Rh(111) (clean surface), ordered monolayer of the phosphonic acid C18H39O3P (R-PO(OH)2 → RPO3* + H2, R = octadecyl) by BEEF-vdW on rev-vdW-DF2 geometries (remark: this kind of calculation missed its lab check) => SAM packing density with the lowest energy per adsorbate (3.22 vs 4.02 vs 4.6) 4.02 molecules/nm²
Si(111), with one H on each top Si atom, ordered monolayer of the alkene C13H24 (Si-H* + R-CH=CH2 → Si-CH2CH2R*, R = undec-10-enyl) by optB88-vdW on rev-vdW-DF2 geometries (remark: this kind of calculation missed its lab check) => SAM packing density with the lowest energy per adsorbate (3.13 vs 3.91 vs 5.21) 3.91 molecules/nm²